First-principles data

With DFT (PBEsol), we obtain for polar o-Hf0.5Zr0.5O2 with 3.12% of the cations replaced by Sr and 1.56% of the O sites left vacant as compensation (Zr16Hf15SrO63 SQS supercell, one configuration, matched to the polar phase's (001) plane at +2% biaxial strain, own lowest-energy orientation) (remark: not checked against measurements) an energy relative to the polar Pca21 film of -14.1 meV per formula unit.